| compound | space group | theory | result |
|---|---|---|---|
| SnCoSr₂O₆ | P4/mmm | r2SCAN+U | 3d-projected electron count per Co site in the occupied bands 6.7; DOS-weighted average of E − EF over occupied Co 3d states -5.31 eV; 5s-projected electron count per Sn site in the occupied bands 0.5; DOS-weighted average of E − EF over occupied Sn 5s states -7.76 eV; 5p-projected electron count per Sn site in the occupied bands 0.9; DOS-weighted average of E − EF over occupied Sn 5p states -4.95 eV |
| Mn₈Mo₃Hf | P3m1 | r2SCAN | 5d-projected electron count per Hf site in the occupied bands 3.2; DOS-weighted average of E − EF over occupied Hf 5d states -2.25 eV; 4d-projected electron count per Mo site in the occupied bands 5.4; DOS-weighted average of E − EF over occupied Mo 4d states -2.06 eV; 3d-projected electron count per Mn site in the occupied bands 5.7; DOS-weighted average of E − EF over occupied Mn 3d states -2.90 eV |
| Ba₅P₈ | C2/m | r2SCAN+rVV10 | 5p-projected electron count per Ba site in the occupied bands 6.0; occupied Ba 5p band center relative to the valence band maximum -12.88 eV; 3p-projected electron count per P site in the occupied bands 4.1; occupied P 3p band center relative to the valence band maximum -2.15 eV |
| ScCuBaS₃ | Cmcm | r2SCAN | 5p-projected electron count per Ba site in the occupied bands 6.0; occupied Ba 5p band center relative to the valence band maximum -12.99 eV; 3d-projected electron count per Cu site in the occupied bands 9.7; occupied Cu 3d band center relative to the valence band maximum -2.09 eV; 3d-projected electron count per Sc site in the occupied bands 1.7; 3p-projected electron count per S site in the occupied bands 5.1 |
| InMnMgO₄ | P4₁22 | r2SCAN+U | 3d-projected electron count per Mn site in the occupied bands 4.9; occupied Mn 3d band center relative to the valence band maximum -3.86 eV; 5s-projected electron count per In site in the occupied bands 0.5; occupied In 5s band center relative to the valence band maximum -5.87 eV; 5p-projected electron count per In site in the occupied bands 0.7; occupied In 5p band center relative to the valence band maximum -4.47 eV |
| Lu2Fe2O7 | Fd-3m | r2SCAN+U | 5d-projected electron count per Lu site in the occupied bands 1.1; DOS-weighted average of E − EF over occupied Lu 5d states -3.69 eV; 4f-projected electron count per Lu site in the occupied bands 14; DOS-weighted average of E − EF over occupied Lu 4f states -2.60 eV; 3d-projected electron count per Fe site in the occupied bands 5.6; DOS-weighted average of E − EF over occupied Fe 3d states -6.25 eV |
| CaLa8Ir4 | C2/m | r2SCAN | 5d-projected electron count per La site in the occupied bands 2.1; DOS-weighted average of E − EF over occupied La 5d states -2.16 eV; 4f-projected electron count per La site in the occupied bands 0.2; DOS-weighted average of E − EF over occupied La 4f states -2.41 eV; 5d-projected electron count per Ir site in the occupied bands 8.0; DOS-weighted average of E − EF over occupied Ir 5d states -2.89 eV |
| CuRh₂Sc₃ | P4/mmm | r2SCAN | 3d-projected electron count per Sc site in the occupied bands 1.8; DOS-weighted average of E − EF over occupied Sc 3d states -2.42 eV; 4d-projected electron count per Rh site in the occupied bands 8.4; DOS-weighted average of E − EF over occupied Rh 4d states -2.90 eV; 3d-projected electron count per Cu site in the occupied bands 9.7; DOS-weighted average of E − EF over occupied Cu 3d states -3.30 eV |
| C₅H₄O₂N₂ | P2₁ | r2SCAN+rVV10 | 2p-projected electron count per C site in the occupied bands 2.5; occupied C 2p band center relative to the valence band maximum -5.29 eV; 1s-projected electron count per H site in the occupied bands 0.6; occupied H 1s band center relative to the valence band maximum -6.06 eV; 2p-projected electron count per O site in the occupied bands 4.6; occupied O 2p band center relative to the valence band maximum -3.46 eV |
| LiMn₃H₆Se₈O₂₄ | R3̄ | r2SCAN+U | 3d-projected electron count per Mn site in the occupied bands 4.9; occupied Mn 3d band center relative to the valence band maximum -3.32 eV; 1s-projected electron count per H site in the occupied bands 0.4; occupied H 1s band center relative to the valence band maximum -6.87 eV; 4p-projected electron count per Se site in the occupied bands 2.1; occupied Se 4p band center relative to the valence band maximum -5.19 eV |
| V₂TaSb | Ama2 | r2SCAN | 5d-projected electron count per Ta site in the occupied bands 4.3; DOS-weighted average of E − EF over occupied Ta 5d states -2.20 eV; 3d-projected electron count per V site in the occupied bands 4.1; DOS-weighted average of E − EF over occupied V 3d states -1.45 eV; 5s-projected electron count per Sb site in the occupied bands 1.4; DOS-weighted average of E − EF over occupied Sb 5s states -10.98 eV |
| ZnY₂Te₄ | Pnma | r2SCAN+rVV10 | 4d-projected electron count per Y site in the occupied bands 1.8; 3d-projected electron count per Zn site in the occupied bands 10; occupied Zn 3d band center relative to the valence band maximum -6.89 eV; 5s-projected electron count per Te site in the occupied bands 1.7; occupied Te 5s band center relative to the valence band maximum -10.61 eV; 5p-projected electron count per Te site in the occupied bands 4.8 |
| Ca5Zn2Ga | I4/mcm | r2SCAN | 3d-projected electron count per Zn site in the occupied bands 10; DOS-weighted average of E − EF over occupied Zn 3d states -7.34 eV; 4s-projected electron count per Ga site in the occupied bands 1.7; DOS-weighted average of E − EF over occupied Ga 4s states -5.66 eV; 4p-projected electron count per Ga site in the occupied bands 3.8; DOS-weighted average of E − EF over occupied Ga 4p states -1.04 eV |
| SrCaSn2 | Pmc21 | r2SCAN | 5s-projected electron count per Sn site in the occupied bands 1.6; DOS-weighted average of E − EF over occupied Sn 5s states -7.53 eV; 5p-projected electron count per Sn site in the occupied bands 3.6; DOS-weighted average of E − EF over occupied Sn 5p states -2.25 eV |
| Mn₂BiKCl₈ | P1̄ | r2SCAN+U+rVV10 | 3p-projected electron count per K site in the occupied bands 6.0; occupied K 3p band center relative to the valence band maximum -11.74 eV; 6s-projected electron count per Bi site in the occupied bands 2.0; occupied Bi 6s band center relative to the valence band maximum -9.35 eV; 6p-projected electron count per Bi site in the occupied bands 1.8; 3d-projected electron count per Mn site in the occupied bands 5.2 |
| Ga₄FeLa | Pmma | r2SCAN | 4s-projected electron count per Ga site in the occupied bands 1.1; DOS-weighted average of E − EF over occupied Ga 4s states -6.28 eV; 4p-projected electron count per Ga site in the occupied bands 2.0; DOS-weighted average of E − EF over occupied Ga 4p states -3.34 eV |